Calculated properties

Q: What does r²SCAN give for the metal atom (of those within 4 Å) whose 1s level changes most at an O vacancy (charge +2) in a-In–Ga–Zn–O with cation ratio In:Ga:Zn = 2:1:1 (remark: such values missed their lab check; a learned potential made the glass; most sites include a lasting rearrangement of the glass)?
A: The size of the quadrupole coupling C_Q of ⁷¹Ga (mean over 5 sites where that is Ga) is 25.6 MHz, the size of the quadrupole coupling C_Q of ⁷¹Ga (lowest of 5 sites where that is Ga) is 12.1 MHz, the size of the quadrupole coupling C_Q of ⁷¹Ga (highest of 5 sites where that is Ga) is 39.6 MHz and the scatter (1σ) of the size of the quadrupole coupling C_Q of ⁷¹Ga (over 5 sites where that is Ga) is 12.5 MHz.

Q: What does HSE06 on r2SCAN geometries give for the nearest metal to an H on metal at interstitial H (charge -1) in amorphous In-Ga-Zn oxide (In:Ga:Zn = 1:3:6) (remark: such values missed their lab check; a learned potential made the glass; some sites include a lasting rearrangement of the glass; most sites probably have a lower form)?
A: The size of the quadrupole coupling C_Q of ⁷¹Ga (mean over 8 sites where that is Ga) is 19.7 MHz, the size of the quadrupole coupling C_Q of ⁷¹Ga (lowest of 8 sites where that is Ga) is 13.2 MHz, the size of the quadrupole coupling C_Q of ⁷¹Ga (highest of 8 sites where that is Ga) is 24.3 MHz and the scatter (1σ) of the size of the quadrupole coupling C_Q of ⁷¹Ga (over 8 sites where that is Ga) is 4.4 MHz.

Q: What does LAK on r2SCAN geometries give for the metal atom (of those within 4 Å) whose 1s level changes most at interstitial H (charge +1) in amorphous In-Ga-Zn oxide (In:Ga:Zn = 2:1:3) (remark: such values missed their lab check; a learned potential made the glass; some sites include a lasting rearrangement of the glass)?
A: The size of the quadrupole coupling C_Q of ⁷¹Ga (mean over 4 sites where that is Ga) is 25.2 MHz, the size of the quadrupole coupling C_Q of ⁷¹Ga (lowest of 4 sites where that is Ga) is 20.3 MHz, the size of the quadrupole coupling C_Q of ⁷¹Ga (highest of 4 sites where that is Ga) is 27.4 MHz and the scatter (1σ) of the size of the quadrupole coupling C_Q of ⁷¹Ga (over 4 sites where that is Ga) is 3.3 MHz.

Task: estimate the r²SCAN result for the nearest metal to an H on metal at an O vacancy holding two H (charge +2) in amorphous In-Ga mixed oxide with a molar In-to-Ga ratio of 1:2 (remark: such values missed their lab check; a learned potential made the glass; some sites aren't minima in HSE06; some sites include a lasting rearrangement of the glass).
Answer: size of the quadrupole coupling C_Q of ⁷¹Ga (mean over 8 sites where that is Ga) 25.4 MHz, size of the quadrupole coupling C_Q of ⁷¹Ga (lowest of 8 sites where that is Ga) 12.5 MHz, size of the quadrupole coupling C_Q of ⁷¹Ga (highest of 8 sites where that is Ga) 37.4 MHz, scatter (1σ) of the size of the quadrupole coupling C_Q of ⁷¹Ga (over 8 sites where that is Ga) 8.1 MHz, size of the quadrupole coupling C_Q of ⁷¹Ga (mean over the 4 sites where it's bonded to 3 O and 1 H) 22.5 MHz and size of the quadrupole coupling C_Q of ⁷¹Ga (mean over the 4 sites where it's bonded to 4 O and 1 H) 28.2 MHz

Q: What does r²SCAN give for the metal atom (of those within 4 Å) whose 1s level changes most at interstitial H (charge +1) in amorphous In-Ga oxide (In:Ga = 1:5) (remark: such values missed their lab check; a learned potential made the glass; some sites include a lasting rearrangement of the glass)?
A: The size of the quadrupole coupling C_Q of ⁷¹Ga (mean over 24 sites where that is Ga) is 18.9 MHz, the size of the quadrupole coupling C_Q of ⁷¹Ga (lowest of 24 sites where that is Ga) is 3.4 MHz, the size of the quadrupole coupling C_Q of ⁷¹Ga (highest of 24 sites where that is Ga) is 30.9 MHz, the scatter (1σ) of the size of the quadrupole coupling C_Q of ⁷¹Ga (over 24 sites where that is Ga) is 6.7 MHz, the size of the quadrupole coupling C_Q of ⁷¹Ga (mean over the 16 sites where it's bonded to 4 O) is 18.8 MHz and the size of the quadrupole coupling C_Q of ⁷¹Ga (mean over the 6 sites where it's bonded to 5 O) is 16.8 MHz.

Q: What does r²SCAN give for the nearest metal to an H on metal at an O vacancy holding one H (charge -1; with two electrons trapped on metals) in amorphous In-Ga-Zn oxide (In:Ga:Zn = 4:2:3) (remark: such values missed their lab check; a learned potential made the glass; some sites may ionize in a larger cell; some sites include a lasting rearrangement of the glass; most sites are probably less stable than at charge +1)?
A: The size of the quadrupole coupling C_Q of ⁷¹Ga (mean over 8 sites where that is Ga) is 22.4 MHz, the size of the quadrupole coupling C_Q of ⁷¹Ga (lowest of 8 sites where that is Ga) is 15.3 MHz, the size of the quadrupole coupling C_Q of ⁷¹Ga (highest of 8 sites where that is Ga) is 30.2 MHz and the scatter (1σ) of the size of the quadrupole coupling C_Q of ⁷¹Ga (over 8 sites where that is Ga) is 5.6 MHz.

Q: What does HSE06 on r2SCAN geometries give for the nearest metal to an H on metal at interstitial H (charge -1) in a-In–Ga–Zn–O with cation ratio In:Ga:Zn = 2:3:1 (remark: such values missed their lab check; a learned potential made the glass; most sites include a lasting rearrangement of the glass; most sites probably have a lower form)?
A: The size of the quadrupole coupling C_Q of ⁷¹Ga (mean over 15 sites where that is Ga) is 20.3 MHz, the size of the quadrupole coupling C_Q of ⁷¹Ga (lowest of 15 sites where that is Ga) is 10.2 MHz, the size of the quadrupole coupling C_Q of ⁷¹Ga (highest of 15 sites where that is Ga) is 36.4 MHz, the scatter (1σ) of the size of the quadrupole coupling C_Q of ⁷¹Ga (over 15 sites where that is Ga) is 8.2 MHz, the size of the quadrupole coupling C_Q of ⁷¹Ga (mean over the 7 sites where it's bonded to 3 O and 1 H) is 22.2 MHz and the size of the quadrupole coupling C_Q of ⁷¹Ga (mean over the 6 sites where it's bonded to 4 O and 1 H) is 17.2 MHz.